When GaP (sphalerite, F-43m) is measured, the formation enthalpy is -24.4 kcal/mol (298 K, dissociation pressure).
Q: What does PET-MAD-S 1.6 (machine-learned potential) give for NaCl-type gallium phosphide?
A: The formation energy is -0.03 eV/atom.

Q: What does rev-vdW-DF2 give for SiSeH2 (space group P4/mmm, tetragonal) (keeping the SiTeH2 lattice)?
A: The calculated energy gap is 0.00 eV.

Q: What does GFN1-xTB (tight binding) give for Si2GeSn (space group P3m1, trigonal) (biaxially strained by +2% in the (0001) plane, cell otherwise fixed)?
A: The softest optical mode frequency at q = 0 (negative if unstable) is 43.72 cm-1.

Task: estimate the EAM (force field) result for CoAg (space group Fdd2, orthorhombic).
Answer: bulk elastic modulus 142 GPa

Task: estimate the PBE result for RbBiO2 (space group R-3m, rhombohedral).
Answer: electron effective mass m* 0.34 m0

Task: estimate the GFN1-xTB (tight binding) result for CSi7 (space group Amm2) (remark: without LO-TO splitting).
Answer: top zone-centre optical mode 509 cm-1

Task: estimate the PET-OMat-S (machine-learned potential) result for Ag3Cd (space group Pnnm) (+0.5% biaxial strain in the (100) plane).
Answer: strain energy per atom 0.282 meV/atom and ⟨σ∥⟩ (tension positive) 0.481 GPa

Q: What does PBE give for Pb2MgSe2Te (space group P-3m1, trigonal) (ε_[0001] = +0.8%, uniaxial)?
A: The V/N is 28.6 Å3/atom.